Ti2Ni, slab model of the (101) surface, roughly 14 Å in thickness, a {310} face of the cubic parent, outermost titanium substituted with scandium by DFT (LDA) → density of states within about 0.2 eV of the Fermi level 0.936 states/eV per atom
FeRh2Pt [I-4m2], (100) surface, 3.8 Å film by DFT-r2SCAN → mean distance to the nearest neighbour 2.536 Å, distance between the film's outermost nuclei 1.886 Å, shortest distance between two atoms 2.516 Å
orthorhombic Gd2S3(001) [Pnma, orthorhombic], d_slab = 22.6 Å by DFT-PBEsol → magnetic moment 2.80 μB per atom
tetragonal CsKNa2SeTe [P4mm, tetragonal] by PET-OMat-S (machine-learned potential) → shear modulus (Hill average) 8.32 GPa, Young's modulus (Hill average) 21.15 GPa, elastic constant C11 31.76 GPa, elastic constant C12 6.45 GPa, elastic constant C13 11.35 GPa, elastic constant C33 18.66 GPa